Calculated properties

When BaSb2P (C2/m) is calculated with optB88-vdW, the calculated gap between filled and empty levels is 0.000 eV.
We ran rev-vdW-DF2 on an O-on-P substitution (OP) (site 2 of 2) in Ga4NP2As (Cm) (1 in every 8 substituted) and found that its calculated gap between filled and empty levels is 0.000 eV.
When an As-on-S substitution (AsS) (site 2 of 4) in RbIn5S8 (C2/m) (12.5% As doping) is calculated with HSE, the calculated gap between filled and empty levels is 0.000 eV.
When a neutral P antisite on the In site (PIn) (site 1 of 3) in ordered In0.5Al0.5P (Cm) (36-atom host supercell) is calculated with evGW@r2SCAN, the calculated gap between filled and empty levels is 1.146 eV.
We ran GGA-PBEsol on a neutral Hg vacancy (site 3 of 3) in CdHg6ZnSe8 (P-42m) (32-atom cell) and found that its calculated gap between filled and empty levels is 0.000 eV.
We ran GGA-PBEsol on the neutral Li interstitial (Li_{i}) in Ga5AlNP5 (Pm) (24-atom host supercell) and found that its calculated gap between filled and empty levels is 0.000 eV.
When a neutral missing Sr atom (VSr) in SrCa2Pt (Pnma) (32-atom host supercell) is calculated with HSE, the calculated gap between filled and empty levels is 0.000 eV.
When InGaAlSb3 (P3m1) is calculated with GGA-PBEsol, the calculated gap between filled and empty levels is 0.000 eV.
When a neutral missing Cu atom (VCu) in CsCuBr3 (C222_1) (40-atom host supercell) is calculated with HSE (remark: doubtful), the calculated gap between filled and empty levels is 0.471 eV and the net spin moment of the cell is 1 μB.
When a neutral Sb-on-Br antisite in Ca3SbBr3 (Pm-3m) (28-atom cell) is calculated with HSE, the calculated gap between filled and empty levels is 0.000 eV, the net spin moment of the cell is 2 μB and the largest spin moment on one atom is 0.850 μB.
We ran PBEsol+D3 on a Zn-on-In substitution (ZnIn) (next to 4 As) in In3Ga3As5Sb (Pmm2) (1 in every 6 substituted) and found that its calculated gap between filled and empty levels is 0.000 eV.
When a S-on-Br substitution (SBr) in Ba2H3Br (P-3m1) (1 in every 9 substituted) is calculated with r2SCAN+D4, the calculated gap between filled and empty levels is 0.000 eV.